Simulation summary

Q: What does rev-vdW-DF2 give for monoclinic FePS3 (C2/m) (remark: not the ground state)?
A: The mean distance d_avg of the 6 nearest atoms from the Fe site is 2.488 Å.